DFT results

compound & space group & method & net magnetization [μB/atom] \\
\hline
orthorhombic Zn$_2$TiSnN$_4$ & Pmn2$_1$ & r²SCAN+rVV10 & 0.00 \\